DFT results

ZrPdSn (F-43m)
functional: a photovoltaic cell's simulation (drift-diffusion, with HSE06's gap and AMSET on r2SCAN's bands)
laser power converter efficiency at a wavelength of 638 nm: 5.85 %
fill factor under 638 nm laser illumination: 55 %
short-circuit current density Jsc normalized to laser irradiance at 638 nm: 515 mA/W
PV cell open circuit voltage under laser light (λ = 638 nm): 0.21 V

Cs2F7Pa (C2/c, monoclinic)
functional: HSE06
computed Eg^dir: 6.28 eV